## tetragonal CaPt$_4$Ge$_2$ in #136, (201) slab
DFT (r2SCAN) results
surface energy: 1.2 J/m2

## cubic MgFePt$_6$ in #225, (331) slab
DFT (r2SCAN) results
surface energy: 2.1 J/m2

## hexagonal Hf$_5$ZnSb$_3$ in #193, (10$\bar{1}$0) slab
DFT (r2SCAN) results
surface energy: 1.2 J/m2

## tetragonal Ir$_3$Si in #140, (103) slab
DFT (r2SCAN) results
surface energy: 2.8 J/m2

## Li2MgHfO4 in I-4m2, (101) surface
DFT (r2SCAN) results
surface energy: 1.2 J/m2

## tetragonal Ti$_2$NbZn in #123, (001) slab
DFT (r2SCAN) results
surface energy: 1.7 J/m2

## orthorhombic Ca$_2$Pd$_2$Ge in #43, (110) slab
DFT (r2SCAN) results
surface energy: 1.1 J/m2

## triclinic Hf$_7$ZrO$_{16}$ in #1, (100) slab
DFT (r2SCAN) results
surface energy: 1.4 J/m2

## geikielite (magnesium titanate), (10$\bar{1}$4) slab
DFT (r2SCAN) results
surface energy: 1.2 J/m2

## AlSiCN in Pmn21, (100) surface
DFT (r2SCAN) results
surface energy: 2.6 J/m2

## tetragonal MnCo$_5$Ga$_2$ in #123, (001) slab
DFT (r2SCAN) results
surface energy: 2.2 J/m2

## monoclinic CuMnTeO$_6$ in #7, (010) slab
DFT (r2SCAN) results
surface energy: 1.1 J/m2

## tetragonal ZrNi$_4$As$_2$ in #136, (221) slab
DFT (r2SCAN) results
surface energy: 1.6 J/m2

## hexagonal Mg$_2$Ni in #180, (10$\bar{1}$3) slab, without spin polarization
DFT (r2SCAN) results
surface energy: 1.2 J/m2

## half-Heusler PrPdBi, (310) slab
DFT (r2SCAN) results
surface energy: 1.1 J/m2

## Fe6Ga in C2/m, (31-1) surface
DFT (r2SCAN) results
surface energy: 2.4 J/m2

## orthorhombic Sm$_3$GaO$_6$ in #36, (131) slab
DFT (r2SCAN) results
surface energy: 1.3 J/m2

## tetragonal mercury(II) molybdate (HgMoO$_4$) in #88, (001) slab
DFT (r2SCAN) results
surface energy: 0.4 J/m2

## tetragonal Zn$_5$In$_2$Te$_8$ in #119, (112) slab
r²SCAN+rVV10 results
surface energy: 0.4 J/m2

## Ti2ZnN in Cmcm, (130) surface
DFT (r2SCAN) results
surface energy: 2.0 J/m2

## monoclinic La$_4$IrO$_7$ in #12, (20$\bar{1}$) slab
DFT (r2SCAN) results
surface energy: 0.7 J/m2

## orthorhombic MnCuGa in #74, (211) slab
DFT (r2SCAN) results
surface energy: 1.2 J/m2

## hexagonal TiVGeC in #186, (20$\bar{2}$1) slab
DFT (r2SCAN) results
surface energy: 1.9 J/m2

## tetragonal Ta$_5$Ga$_3$ in #140, (102) slab
DFT (r2SCAN) results
surface energy: 2.5 J/m2

## BaN2 in C2/c, (110) surface
DFT-PBEsol results
surface energy: 0.6 J/m2

## tetragonal Ti$_5$S$_4$ in #87, (210) slab
DFT (r2SCAN) results
surface energy: 0.9 J/m2

## BaHf(BO3)2 in R-3c, (10-14) surface
DFT (r2SCAN) results
surface energy: 0.8 J/m2

## cubic NaCaP in #216, (331) slab
r²SCAN+rVV10 results
remark: may be polar
surface energy: 0.7 J/m2

## Sr3Ni4Zn4 in I-43m, (211) surface, no spin
DFT (r2SCAN) results
surface energy: 1.0 J/m2

## orthorhombic VPt$_4$ in #65, (100) slab
DFT (r2SCAN) results
surface energy: 1.8 J/m2

## Ta6Co16Si7 in Fm-3m, (111) surface
DFT (r2SCAN) results
surface energy: 2.9 J/m2

## orthorhombic Y$_3$CdN in #74, (130) slab
DFT (r2SCAN) results
surface energy: 1.4 J/m2